Computed values

According to r²SCAN's bands and phonons, by Fröhlich's formula, B3 BeS has a larger of the electron and hole Fröhlich coupling constants, using r2SCAN phonons of 0.7. At the r²SCAN's bands and phonons, by Fröhlich's formula level, 2H-CuScO₂ shows a larger of the electron and hole Fröhlich coupling constants, using r2SCAN phonons of 3.4.